Computed values

ordered Ga₀.₇₅Al₀.₂₅N [Pm], hole transport / HSE06+SOC / thermoelectric power at 600 K and a carrier density of 1e+18 cm⁻³ 710 uV/K / thermoelectric power at 600 K and a carrier density of 1e+19 cm⁻³ 513 uV/K / thermoelectric power at 600 K and a carrier density of 1e+20 cm⁻³ 319 uV/K / thermoelectric power at 600 K and a carrier density of 1e+21 cm⁻³ 148 uV/K
corundum-type In₂S₃, free carriers (electrons) / r²SCAN+SOC / maximum power factor divided by relaxation time at 300 K 1.3 ×10¹⁰ W/(m K² s) / maximum power factor divided by relaxation time at 600 K 3.5 ×10¹⁰ W/(m K² s) / maximum power factor divided by relaxation time at 900 K 6.3 ×10¹⁰ W/(m K² s)